bare W(110) versus amorphous SiO2 with 4.1 OH per nm², initial uptake of bis(cyclopentadienyl)dimethylhafnium after the inhibitor trimethoxy(propyl)silane (100 Pa; a layer with a one-molecule gap in each cell wherever it stays), precursor at 10 Pa | transition-state theory on rev-vdW-DF2//r2SCAN+rVV10 (no better than guessing on published processes) (remark: this method missed its lab check on sticking probabilities; first steps on ideal surfaces, not a film's selectivity; one patch of a glass that a learned potential made; the limits are for a further step that takes 1 s or no time; the slab has a lower form; this approach missed its lab check on selectivity) | lower limit of log10 of the uptake rate on W(110) over that on SiO2 (150 °C): -9.5 | upper limit of log10 of the uptake rate on W(110) over that on SiO2 (150 °C): 0.0